First-principles data

orthorhombic Ag₂InF₅ (Immm) by DFT (r2SCAN) -> ΔEf -1.98 eV/atom
rhombohedral LaPd₂In (R-3m) by DFT (r2SCAN) -> ΔEf -0.84 eV/atom
CdCaTe2 (P4/mmm) by DFT-PBEsol -> ΔEf -0.91 eV/atom
tetragonal CaMgSi₂P₄ (I-4) by DFT (LDA) (remark: doubtful: it includes the strain energy of another functional's geometry) -> ΔEf -0.52 eV/atom
Sn2Ge2SSe3 (Pm) by r2SCAN+rVV10 -> ΔEf -0.36 eV/atom
Mo3Al (Immm) by MACE-MPA-0 (machine-learned potential) -> ΔEf -0.11 eV/atom
Sr2Mg4Pt2SnPb (Amm2) by PET-MAD-S 1.6 (machine-learned potential) -> ΔEf -0.66 eV/atom
tetragonal Pb₄SbBiO (I4mm) by hybrid DFT (HSE06) -> ΔEf -0.20 eV/atom
trigonal HfV₂C₂N (P3m1) by optB86b-vdW (remark: doubtful: it includes the strain energy of another functional's geometry) -> ΔEf -0.94 eV/atom
Zr4Te3Se5 (Cm) by optB88-vdW (remark: doubtful: it includes the strain energy of another functional's geometry) -> ΔEf -1.21 eV/atom
hexagonal Y₃RuAl₃Sn₂ (P-62m) by rev-vdW-DF2 -> ΔEf -0.71 eV/atom
BaSr2Zn3O6 (C2) by SevenNet-l3i5 (machine-learned potential) -> ΔEf -2.06 eV/atom